First-principles data

NbRuCN (#156) | PBEsol | volume 10.4 Å³ per atom
SnGeSi4O12 (#5), +2% biaxial strain in the (001) plane | PET-OMat-S (machine-learned potential) | volume 14.8 Å³ per atom
CdMg4O5 (#119), -0.8% biaxial strain in the (001) plane | PBEsol | volume 12.7 Å³ per atom
CsAlSeTe (Fmmm), +3% uniaxial strain along [010] | optB88-vdW | volume 35.0 Å³ per atom